DFT results

- La3Pt4In2Ge2 (space group P-3m1, No. 164): r2SCAN average QTAIM atomic volume of La 21.0 Å³, average QTAIM atomic volume of Pt 27.4 Å³, average QTAIM atomic volume of In 21.2 Å³, average QTAIM atomic volume of Ge 20.2 Å³
- MoNi9Sn2 (space group P4/mmm, No. 123): r2SCAN abs(m_spin) on Mo (SOC) 0.27 Bohr magnetons, spin contribution to the total magnetic moment with SOC 0.75 μB per formula unit
- CdCoCl4 (space group C2/m, No. 12): r2SCAN+U+rVV10 number of 4d electrons per cadmium atom in filled states 10, mean energy of the filled cadmium 4d states measured from the valence band edge -6.67 eV, number of 3d electrons per cobalt atom in filled states 7.2, mean energy of the filled cobalt 3d states measured from the valence band edge -2.79 eV, number of 3p electrons per chlorine atom in filled states 5.6, mean energy of the filled chlorine 3p states measured from the valence band edge -1.82 eV
- AgIn(SeO3)2 (space group Pnma, No. 62): r2SCAN E(VB) − E(VB−1) 0.00 eV
- CaAu2 (space group P6/mmm, No. 191): r2SCAN spectral position of the reflectivity minimum 410 nm, reflectance at the local minimum of the reflection spectrum 35 %
- Rb2HgPdCl6 (space group I4/mmm): r2SCAN+rVV10 E_f -1.4 eV/atom
- Ag2CdGeS4 (space group Pna21, No. 33): r2SCAN average QTAIM atomic volume of Ag 22.3 Å³, average QTAIM atomic volume of Cd 20.2 Å³, average QTAIM atomic volume of Ge 13.1 Å³, average QTAIM atomic volume of S 26.6 Å³
- InAl11O17 (space group P63/mmc, No. 194): r2SCAN average In Bader charge 0.86 e, average Al Bader charge 2.58 e, average O Bader charge -1.72 e